| Compound | Space group | System | Theory | Remark | Result |
|---|---|---|---|---|---|
| tetragonal Al₂NiCo | I4/mmm | - | PET-OMat-S (machine-learned potential) | - | C44 126.6 GPa; Poisson's ratio (Hill) 0.317; longitudinal wave velocity of the polycrystalline aggregate 6.483 km s⁻¹; polycrystalline transverse sound velocity 3.357 km s⁻¹; Debye temperature from elastic constants 490.6 K |
| tetragonal Sn₄PtNiFe₂Nb₄ | I4̄ | - | PBEsol | - | volume 18 Å^3/atom |
| tetragonal Sc₂Fe₆N | P4/mmm | - | PBEsol | - | volume 12 Å^3/atom |
| rhombohedral NbCuO₃ | R3̄ | - | GW (G0W0 from HSE06) | - | E_onset (α = 10 μm⁻¹) 2.348 eV; reflectance (589 nm) 30.54 %; n(589 nm) 3.471; imaginary refractive index (589 nm) 0.009; n(193 nm) 2.793; imaginary refractive index (193 nm) 1.057 |
| InSe | - | ultrathin sheet | PBEsol+D3(BJ) | - | IP 6.1 eV |
| monoclinic In₄BaSb₂ | C2/m | - | r2SCAN | doubtful: it includes the strain energy of another functional's geometry | formation energy -0.4 eV per atom |
| orthorhombic AlPt₆Hf | Amm2 | - | HSE06 | - | formation energy -1.1 eV per atom |
| K5PdAgO2 | P4/mmm | - | r2SCAN | - | calculated band-gap energy 0.2 eV |
| tetragonal AgCuPd₈ | P4/m | - | r2SCAN | - | mass density 11.45 g/cm^3; mean NN distance 2.710 Å; cell length a 6.191 Å; c lattice constant 3.870 Å; average Pd-site bond length (12 nearest neighbors) 2.759 Å |
| rhombohedral In₃Se₃S | R3̄m | - | LDA | - | D(E) averaged from about 0.4 eV below to about 0.4 eV above EF 0.325 states/eV per atom |
| TaCoNiAl5 | Pmm2 | on the lattice of TaNbNiAl5 | PBEsol | - | compression modulus 97 GPa |
| MgRuCuZn | Pmmm | +3.6% biaxial strain in the (001) plane | r2SCAN | - | D(E) averaged from about 0.2 eV below to about 0.2 eV above EF 0.460 states/eV per atom; mean Fermi velocity ⟨vF⟩ 4.137 10⁵ m/s; total energy per atom referenced to zero strain 24.76 meV/atom; mean biaxial stress (tension positive) 7.355 GPa |